Computed values

| compound | symmetry | case | theory | remark | result | lab value |
|---|---|---|---|---|---|---|
| InGa4 | P4/nbm | (100) surface, 11.4 Å film | PBE | doubtful: it includes the strain energy of another functional's geometry | surface energy 0.52 J/m2 | - |
| monoclinic zirconia | - | (001) facet, 8.0-Å-thick slab | PBE | - | electron affinity 3.18 eV | ZrO2 (phase not stated): electron affinity 2.5 eV |
| Ag2BrI | C2/m | (100) facet, 19.2-Å-thick slab | PET-OMat-S (machine-learned potential) | doubtful: the cells may differ in a second way, such as a distortion that only some of them made, so their differences needn't come from the stated change | surface energy 0.00 J/m2 | - |
| TiIrSi | Pnma | (010) surface, 3.8 Å film | LDA | - | work function 4.61 eV | - |